crystal  system  functional  result
acetylacetone (enol) adsorbed on Ge(100)-(2×1), with one SH and one H on each dimer, and every SH on the same side of the row  coverage 0.78 × 10¹⁴ cm⁻², molecular state  r2SCAN+rVV10  minimum H-bond length, surface S-H···O (H···acceptor distance) 1.98 Å; maximum adsorption-induced O–H bond length change -0.021 Å
SiMe3(NMe2) adsorbed on hydroxylated MgO(111), with 13.1 bridging OH per nm²  coverage 1.09 × 10¹⁴ cm⁻², molecular state  r2SCAN+rVV10  minimum H-bond length, surface O-H···N (H···acceptor distance) 2.15 Å